First-principles data

1. GaN, O$_\text{i}$, net spin 1 μB at charge -1 and 0 μB at charge -2, in a metastable form at charge -1: HISS (remark: one charge is never the lowest (negative U); such barriers missed their lab check, and real ones can be far lower) classical electron trapping barrier from configuration-coordinate potential energy curves, defect charge -1 before capture 0.04 eV, Marcus electron-capture barrier, q = -1 0.13 eV, E$_{b}$ (Marcus), hole capture, q = -2 0.20 eV
2. amorphous SiO$_{2}$ surface with an OH density of 4.1 nm⁻², reaction O-H* + Si(nBu)(OH)3 → O-Si(nBu)(OH)2* + H2O (Si(nBu)(OH)3 = butyltrihydroxysilane), 1.45 nm² cell, gas at 10 Pa: transition-state theory on HSE06-D3(BJ)//r2SCAN+rVV10 (remark: r2SCAN+rVV10 missed its lab check on sticking probabilities; one patch of a glass that a learned potential made; the slab has a lower form; with estimated vibrations) common logarithm of the net per-site reaction rate in s⁻¹ at 150 °C, competition from other reactions ignored -2.8, common logarithm of the net per-site reaction rate in s⁻¹ at 250 °C, competition from other reactions ignored -2.6, common logarithm of the net per-site reaction rate in s⁻¹ at 350 °C, competition from other reactions ignored -2.8, common logarithm of the net per-site reaction rate in s⁻¹ at 450 °C, competition from other reactions ignored -2.9
3. InN (space group P63mc), As on N's site at the I1 stacking fault on (0001), charge 0: PBEsol on r2SCAN geometries (remark: not checked against measurements) ΔE$_{seg}$ (site adjacent to the fault plane, nearest position, negative = segregation favored) -0.074 eV
4. Pca2₁ HfO$_{2}$ with 12.5% Bi on cation sites, compensated by vacancies on 3.12% of O sites, stress-free, one quasi-random Hf28Bi4O62 cell, uniform polarization reversal with oxygen crossing the cation planes, through Pbcm: LDA (remark: not checked against measurements) transition-state energy for polarization switching, relative to the initial polar state 164.8 meV per formula unit, ΔE between final and initial polarization states, E$_{final}$ − E$_{initial}$, with dopants kept on their original sites 25.3 meV per formula unit, spontaneous polarization P$_{s}$ (half the switched charge along c) 71.0 μC cm⁻²
5. the aqueous reaction HF + SiH2(OH)(SbH2) → SiH2F(OH) + SbH3, undissociated molecules at 1 mol/L in pure water, no explicit solvent: PBE0-D3(BJ)/SMD//B3LYP-D4 (remark: checked against only a few measurements; the continuum hydrates HF too weakly) Δ$_{r}$G(25 °C) -100.8 kJ mol⁻¹
6. orthorhombic NiSi (space group Pnma), dissolved Ga, rich limits set by the pure elements or spontaneous vacancies, ignoring other compounds: r²SCAN (remark: not checked against measurements) equilibrium E$_{a}$ for interstitial diffusion from the ground-state site, Ni-rich 4.87 eV, equilibrium E$_{a}$ for interstitial diffusion from the ground-state site, Si-rich 3.93 eV
7. amorphous In-Zn oxide (In:Zn = 1:2), Zn atom (bonded to 4 O; 2.52 Å from the defect) at interstitial H (charge -1; as a hydroxyl; nearest metals Zn at 2.5 Å, Zn at 2.5 Å, Zn at 2.7 Å, In at 2.9 Å and Zn at 3.1 Å): r²SCAN (remark: such values missed their lab check; a learned potential made the glass; it may ionize in a larger cell; metals trap two of the electrons, and in HSE06 such forms are almost never as stable as charge +1; includes a lasting rearrangement of the glass) ⁶⁷Zn NQCC (C_Q) 13.0 MHz, η (EFG) 0.87
8. aqueous [MoO3(H3SiO4)]⁻, tetrahedral, singlet, ligand bound by 1 O, protonated at O ×3; ligand, in any protonation state: silicate: ωB97M-V/SMD//B3LYP-D4 with no outer waters highest occupied MO energy -10.420 eV, LUMO energy (may be a diffuse state) 0.610 eV, solvation energy ΔE$_{solv}$ in implicit solvent -309.1 kJ mol⁻¹, dipole moment about the center of mass 10.40 D
9. 6-atom Sb cluster on the Ta(110) surface, lowest heaped or upright form: r2SCAN+rVV10 shortest Sb-Sb distance in the cluster 2.69 angstrom, closest contact with a surface Ta atom 2.70 angstrom, Bader charge transfer from the cluster to the support (positive when the cluster loses electrons) -2.10 e, total Hirshfeld spin moment of the cluster 0.0 μ_B, binding energy of the cluster to the surface, relative to the free cluster in the same frozen geometry (positive if bound) 13.54 eV
10. Al(CH$_{2}$CHCH$_{2}$)(N(CH$_{3}$)$_{2}$) on the Al/Rh-terminated RhAl(110) surface: rev-vdW-DF2 shortest Al–Rh bond length between adsorbate and surface 2.47 angstrom, shortest bond from adsorbate Al to surface Al 2.72 angstrom, shortest C–Rh bond length between adsorbate and surface 2.46 angstrom, shortest N–Al bond length between adsorbate and surface 2.11 angstrom, maximum C-C bond length within the adsorbate 1.45 angstrom, intra-adsorbate Al–C bond length 2.07 angstrom
11. a-InGaZnO$_{4}$, O atom (bonded to 1 In, 1 Ga and 2 Zn; 2.90 Å from the defect) at interstitial H (charge +1; as a hydroxyl; nearest metals Zn at 2.3 Å, Zn at 2.4 Å, Zn at 2.5 Å, In at 2.5 Å and In at 2.7 Å): LAK on r2SCAN geometries (remark: such values missed their lab check; a learned potential made the glass) electric quadrupole coupling constant C_Q of the O-17 nucleus -2.73 MHz
12. NbO(OH)₂-NHNbO(OH)₂ + HF reaction in water (Nb–N cleavage, cluster model of an oxidized Nb nitride surface), 3 further explicit waters, etchant at 1 mol/L, a path on which the metal first binds the new group: ωB97M-V/C-PCM//B3LYP-D4 (remark: this method missed its lab check; includes the metal's uptake of water; the metal may hold too few waters; forms with a further bridge, which can be much lower, were left out) ΔG$_{RC}$ relative to isolated reactants (T = 25 °C) -25.7 kJ mol⁻¹, G(intermediate) − G(separated reactants) at 25 °C (bond intact, new non-aqua ligand on the metal) -109.3 kJ mol⁻¹, free-energy change from the separated reactants to the second transition state (Nb–N bond scission accompanied by hydrogen transfer) at 25 °C -60.0 kJ mol⁻¹, Gibbs free energy of the product complex relative to the separated reactants at 25 °C -110.9 kJ mol⁻¹
13. C (space group Fd-3m), interstitial As, charge +1, 2 unpaired electrons, no free-carrier scattering, 1e20 defects/cm³: r2SCAN + T-matrix and Boltzmann transport (remark: this method missed its lab check on dopants that give free carriers; leaves out scattering by the defect's spin or reorientation) κ$_{L}$ reduction at 300 K 84 %, additional thermal resistivity at 300 K 2.2 m K/kW
14. amorphous phase of In-Ga-Zn-O with 2:1:1 cation stoichiometry, O atom (bonded to 3 In and 1 Ga; 3.26 Å from the defect) at interstitial H (charge -1; as a hydroxyl; nearest metals Zn at 2.3 Å, In at 2.6 Å, In at 2.7 Å, In at 3.0 Å and In at 3.0 Å): LAK on r2SCAN geometries (remark: such values missed their lab check; a learned potential made the glass; it may ionize in a larger cell; metals trap two of the electrons, and in HSE06 such forms are almost never as stable as charge +1) electric quadrupole coupling constant C_Q of the O-17 nucleus -3.17 MHz
15. amorphous In-Ga-Zn oxide (In:Ga:Zn = 2:1:3), O atom (bonded to 2 In, 1 Ga and 1 Zn; 3.61 Å from the defect) at interstitial H (charge +1; as a hydroxyl; nearest metals Ga at 2.4 Å, In at 2.6 Å, In at 2.7 Å, In at 2.8 Å and In at 3.1 Å): HSE06 on r2SCAN geometries (remark: such values missed their lab check; a learned potential made the glass) electric quadrupole coupling constant C_Q of the O-17 nucleus -2.52 MHz
16. gas-phase dissociative ionization e⁻ + InBr3(NHMe2) → InBr3⁺ + HNMe2 + 2 e⁻: PBE0-D3(BJ)//ωB97X-D3(BJ) (remark: not checked against measurements) thermodynamic threshold energy at 0 K 11.42 eV